Calculated properties

We ran r2SCAN+rVV10 on glassy Ti–Al–Zr–O (17.9 at.% Ti, 10.9 at.% Al, 6.3 at.% Zr and 64.9 at.% O) (remark: a learned potential made the glass) and found that its high-frequency dielectric constant ε∞ is 4.68 and its static dielectric constant is 21.7.
We ran r2SCAN+rVV10 on glassy B–Mg–Si–O (23.7 at.% B, 12.9 at.% Mg, 5 at.% Si and 58.4 at.% O) (remark: a learned potential made the glass) and found that its longitudinal sound velocity is 5.94 km s⁻¹ and its shear wave velocity is 3.22 km s⁻¹.
We ran r2SCAN with HSE06's shift on glassy SiSe (atomic ratio Si:Se = 22:78) (remark: a learned potential made the glass) and found that its n(1550 nm) is 2.217.
We ran r²SCAN on melt-quenched amorphous FeBC (atomic ratio Fe:B:C = 66:29:5) (remark: a learned potential made the glass) and found that its density is 7.054 g/cm3, its average CN is 11.645, its bond length averaged over all bonds is 2.386 angstrom and its formation energy is 0.027 eV/atom.
When glassy AsTeSe (atomic ratio As:Te:Se = 53:29.6:17.4) is calculated with r2SCAN+D3 (remark: a learned potential made the glass), the formation energy is 0.078 eV/atom.
We ran r2SCAN+rVV10 on glassy Si–Al–O–N (27.2 at.% Si, 11.1 at.% Al, 42.5 at.% O and 19.1 at.% N) (remark: a learned potential made the glass) and found that its density is 2.787 g/cm3, its modulus of elasticity in tension is 140.606 GPa, its average coordination number of the cations is 4.110, its bond length averaged over all bonds is 1.721 angstrom and its formation energy is -2.342 eV/atom.
When glassy GeAsSe (atomic ratio Ge:As:Se = 43:17:40) is calculated with r2SCAN+rVV10 (remark: a learned potential made the glass; this method failed its lab check; its conductivities tend to be low), the Allen-Feldman thermal conductivity at 600 K is 0.197 W/m·K.
We ran r2SCAN+rVV10 on glassy In–Si–O (30.8 at.% In, 7.7 at.% Si and 61.5 at.% O) (remark: a learned potential made the glass) and found that its harmonic vibrational heat capacity per unit mass at 500 K is 0.465 J/g·K and its harmonic vibrational heat capacity per unit mass at 600 K is 0.482 J/g·K.
When glassy AgGeTe (atomic ratio Ag:Ge:Te = 25:9:66) is calculated with r2SCAN+rVV10 (remark: a learned potential made the glass; this method failed its lab check; its conductivities tend to be low), the Allen-Feldman thermal conductivity at 600 K is 0.171 W/m·K.
We ran r2SCAN+rVV10 on glassy SiAsSe (atomic ratio Si:As:Se = 25:5:70) (remark: a learned potential made the glass; this method failed its lab check; its conductivities tend to be low) and found that its Allen-Feldman thermal conductivity at room temperature is 0.142 W/m·K and its thermal diffusivity a (T = 300 K) is 0.120 mm²/s.
When amorphous C53H40Si7 at 1.831 g/cm³ is calculated with r2SCAN+rVV10 (remark: a learned potential made the glass), the modulus of elasticity in tension is 98.768 GPa, the average CN is 3.444, the bond length averaged over all bonds is 1.598 angstrom, the formation energy is 0.154 eV/atom and the hydrostatic stress (compression positive) is 2.899 GPa.
We ran r2SCAN+rVV10 on glassy GeTeSe (atomic ratio Ge:Te:Se = 15:75:10) (remark: a learned potential made the glass) and found that its density is 5.403 g/cm3, its modulus of elasticity in tension is 18.530 GPa, its average CN is 2.467, its bond length averaged over all bonds is 2.704 angstrom and its formation energy is 0.060 eV/atom.
We ran r2SCAN+rVV10 on amorphous Sb40S36Te24 (remark: a learned potential made the glass) and found that its mean Z*_S is -2.47 e, its mean Z*_Sb is 3.36 e and its mean Z*_Te is -2.02 e.
When glassy GeSbTe (atomic ratio Ge:Sb:Te = 34:28:38) is calculated with r2SCAN with HSE06's shift (remark: a learned potential made the glass), the n(1550 nm) is 5.308.
When glassy La–Ti–Y–O (19.8 at.% La, 13.1 at.% Ti, 4.5 at.% Y and 62.6 at.% O) is calculated with r2SCAN+rVV10 (remark: a learned potential made the glass), the harmonic vibrational heat capacity per unit mass at 100 K is 0.189 J/g·K, the harmonic vibrational heat capacity per unit mass at 150 K is 0.276 J/g·K, the harmonic vibrational heat capacity per unit mass at 200 K is 0.339 J/g·K, the harmonic vibrational heat capacity per unit mass at 250 K is 0.383 J/g·K, the harmonic vibrational heat capacity per unit mass at room temperature is 0.415 J/g·K and the harmonic vibrational heat capacity per unit mass at 400 K is 0.454 J/g·K.
We ran r2SCAN with HSE06's shift on glassy Ge–La–Nb–O (12.7 at.% Ge, 10.3 at.% La, 10.3 at.% Nb and 66.7 at.% O) (remark: a learned potential made the glass) and found that its calculated Tauc gap energy ET is 4.857 eV and its n(633 nm) is 1.933.
When Cl_i in glassy Al2O3 is calculated with HSE (remark: this method missed its lab check; a learned potential made the glass), the σ of the vertical level E − EV over sites, q = +1 → 0 is 0.43 eV and the σ of the vertical level E − EV over sites, q = 0 → -1 is 0.42 eV.
When amorphous B57N38H5 at 3.420 g/cm³ is calculated with r2SCAN+rVV10 (remark: a learned potential made the glass; the glass is under strong stress), the high-frequency dielectric constant ε∞ is 6.80 and the static dielectric constant is 10.7.
We ran r2SCAN+rVV10 on glassy Si–B–O–N (25 at.% Si, 12.3 at.% B, 51.4 at.% O and 11.3 at.% N) (remark: a learned potential made the glass) and found that its high-frequency dielectric constant ε∞ is 2.42 and its static dielectric constant is 4.26.
When glassy Ta–Ge–O (23.5 at.% Ta, 5.9 at.% Ge and 70.6 at.% O) is calculated with r2SCAN+rVV10 (remark: a learned potential made the glass), the mean Z*_Ge is 3.89 e, the mean Z*_O is -2.37 e and the mean Z*_Ta is 6.13 e.
We ran r2SCAN+rVV10 on amorphous Sb33Se36Te31 (remark: a learned potential made the glass; this method failed its lab check; its conductivities tend to be low) and found that its Allen-Feldman thermal conductivity at 600 K is 0.172 W/m·K.
We ran r²SCAN on Na_Zn in glassy InGaZnO4 (⟨…⟩ over sites) (remark: the same calculation in HSE06 failed its lab check; a learned potential made the glass) and found that its acceptor level (−1/0) above Ev is 0.15 eV.
When glassy SiS4 is calculated with r2SCAN+rVV10 (remark: a learned potential made the glass), the density is 1.867 g/cm3, the modulus of elasticity in tension is 8.596 GPa, the average CN is 2.397, the bond length averaged over all bonds is 2.113 angstrom and the formation energy is -0.348 eV/atom.
When amorphous Ge35As33Se32 is calculated with r2SCAN+rVV10 (remark: a learned potential made the glass), the mean Z*_As is -0.22 e, the mean Z*_Ge is 1.96 e and the mean Z*_Se is -1.96 e.